Simulation summary

HSE06 hybrid DFT run on B-Ta₂O₅, ε_biax = -2% in the (100) plane finished: longest distance from O to its first shell of neighbours = 2.140 Å, strain normal to the (100) plane = 1.020 %
r2SCAN meta-GGA run on CaCu3O4 (Cmmm), -1.5% uniaxial strain along [010] finished: longest distance from O to its first shell of neighbours = 1.928 Å, mean transverse strain = 0.402 %